Simulation summary

compound & symmetry & case & theory & remark & isotropic ²⁷Al hyperfine coupling a [MHz] & axial ²⁷Al hyperfine coupling b (A∥ = a + 2b) [MHz] \\
\hline
wurtzite AlN & P63mc & B on Al's site next to Ca on Al's site, charge 0, spin 1/2, about Cs symmetry, nucleus: Al with 4 N at 1.82 to 1.91 Å, 1.91 Å from the atom with the most spin, mean of 2 alike & DD-PBE0 on HSE06 geometries & the isotropic part lacks core polarization & -25.9 & 1.27 \\